Crystal; Symmetry; Case; Functional; Remark; Result
ordered Rb0.5K3.5HClBr2; Cm; -; LDA; doubtful: it includes the strain energy of another functional's geometry; E_form -1.7 eV atom⁻¹
Ni2SnTe2; P63/mmc; -; r²SCAN+rVV10; -; DOS near EF (about ±0.2 eV) 0.601 states/eV per atom
BiPd2; Cmc21; -; PBEsol; -; softest optical mode frequency at q = 0 (negative if unstable) 39.76 cm⁻¹
TiAl3; -; (111) film, about 9 Å thick, with Ir for the outermost Al; PBEsol; -; vacuum work function 4.6 eV
Cu4AgTi3; Pmm2; Ni(Ag) center, substitution level 1/4; PBEsol; -; DOS near EF (about ±0.4 eV) 0.814 states/eV per atom
PtRh2Mg5; Pbam; neutral v(Mg) center (13-fold site), 32-atom simulation cell, with respect to the elemental phases; rev-vdW-DF2; doubtful: it includes the strain energy of another functional's geometry; defect formation energy 2.2 eV
Rb5AgO2Te; P4/mmm; neutral O vacancy, 36-atom cell; r²SCAN; -; "mean outward relaxation of the nearest neighbours around the defect -0.011 Å; largest host-atom relaxation distance 0.149 Å"
RaHfO3; Pm-3m; neutral Ra-on-Hf antisite, 35-atom cell; PBEsol; -; "M_tot per cell 1.999 μ_B; highest spin magnetic moment among all atomic sites 0.325 μ_B"
Pt2CoCr; P4/mmm; Ir(Co) center, substitution level 1/8; SCAN+rVV10; -; "DOS near EF (about ±0.4 eV) 0.870 states/eV per atom; near-EF spin polarization 10.11 %; M_tot per cell 38.24 μ_B; highest spin magnetic moment among all atomic sites 3.006 μ_B"
PtRh2Fe; P4/mmm; neutral v(Pt) center, 32-atom simulation cell, with respect to the elemental phases; SevenNet-0 (machine-learned potential); -; defect formation energy 2.1 eV
AgMgBa; I4/mmm; neutral v(Ag) center, 30 atoms per supercell; MGGAC; -; DOS near EF (about ±0.4 eV) 0.793 states/eV per atom
LaPtI; -; Te substituting for I in a sheet, 1 in 8; r²SCAN; doubtful; electron affinity 4.9 eV